crystal; system; method; remark; shortest Cu–Cu bond length [Å]; longest Cu-Cu bond distance [Å]; surface–adsorbate Cu–Ge bond length [Å]
clean Cu(100) surface; "surface Cu atom (bonded to 8 Cu, and to Ge of the adsorbate; level with the adsorbate-free surface's top heavy atom) beside reacted GeH4 (split into GeH3 (on Cu) and H (on Cu)), adsorbate coverage of 0.99 per nm²"; r2SCAN+rVV10; other products may be lower; 2.49; 2.61; 2.49